Simulation summary

A neutral vacant Ba site (8-fold site) in LaMg5Ba4 in P4/mmm, #123 (40-atom cell) was studied in DFT (r2SCAN), where its D(E) averaged from about 0.4 eV below to about 0.4 eV above EF equals 0.995 states/eV per atom.
A neutral vacant Ag site in AgCa5 in C2/m, #12 (36-atom cell) was studied in DFT (r2SCAN), where its D(E) averaged from about 0.4 eV below to about 0.4 eV above EF equals 1.029 states/eV per atom.
Within HISS, a neutral vacant Pt site in PtTi3Si4 in Pm, #6 (32-atom cell) is found to have a D(E) averaged from about 0.4 eV below to about 0.4 eV above EF of 0.377 states/eV per atom.
Within HISS, a neutral interstitial H atom in Ge5Te6 in C2/m, #12 (33-atom cell) is found to have a D(E) averaged from about 0.4 eV below to about 0.4 eV above EF of 0.318 states/eV per atom.
Within DFT (r2SCAN), Pb substituting for Hf (site 2 of 2) in Hf3Ti4N7 in R-3m (16.7% Pb) is found to have a D(E) averaged from about 0.4 eV below to about 0.4 eV above EF of 0.324 states/eV per atom.
La6Ge2Te3S in P-1 was studied in HSE12s, where its D(E) averaged from about 0.4 eV below to about 0.4 eV above EF equals 0.314 states/eV per atom.
Within r2SCAN+D3(BJ), a Bi dopant on a Ru site in Ru2ZrBa3O9 in P63/mmc, #194 (1 in 4) is found to have a D(E) averaged from about 0.4 eV below to about 0.4 eV above EF of 0.401 states/eV per atom.
Within optB88-vdW, a neutral Cu vacancy (4-fold site) in Ca3Cu3Zn8 in C2/m (28-atom cell) is found to have a D(E) averaged from about 0.4 eV below to about 0.4 eV above EF of 0.408 states/eV per atom.
A neutral Cu-on-Al antisite (site 1 of 7) in Pt4CuAl7 in R3m (48-atom cell) was studied in BEEF-vdW, where its D(E) averaged from about 0.4 eV below to about 0.4 eV above EF equals 0.389 states/eV per atom.
A Pb dopant on a Ga site in GaZnTi2 in P4/mmm, #123 (1 in 8) was studied in r2SCAN+SOC, where its D(E) averaged from about 0.4 eV below to about 0.4 eV above EF equals 0.801 states/eV per atom.
Ni3Co3WNb in Amm2, #38 was studied in SG4, where its D(E) averaged from about 0.4 eV below to about 0.4 eV above EF equals 0.721 states/eV per atom.
Ge2SiC in R3m was studied in DFT (r2SCAN), where its D(E) averaged from about 0.4 eV below to about 0.4 eV above EF equals 0.121 states/eV per atom.
Within SOGGA, a Ru dopant on a Fe site (site 1 of 6) in NiPdPt2Fe6 in P4mm, #99 (8.33% Ru) (remark: doubtful) is found to have a D(E) averaged from about 0.4 eV below to about 0.4 eV above EF of 0.975 states/eV per atom, a spin polarization ratio near the Fermi energy of -19.11 %, a M_tot per cell of 25.53 μ_B and a maximum site-projected spin moment of 2.824 μ_B.
A neutral W-on-Ta antisite in TaNbW2 in Fm-3m (32-atom cell) was studied in hybrid DFT (HSE06), where its D(E) averaged from about 0.4 eV below to about 0.4 eV above EF equals 0.631 states/eV per atom.
Ni3PdSe6 in R3, #146 was studied in BEEF-vdW, where its D(E) averaged from about 0.4 eV below to about 0.4 eV above EF equals 0.588 states/eV per atom.
A neutral Zn-on-Al antisite in AlZnY2 in Fm-3m, #225 (32-atom cell) was studied in r2SCAN+SOC, where its D(E) averaged from about 0.4 eV below to about 0.4 eV above EF equals 0.598 states/eV per atom.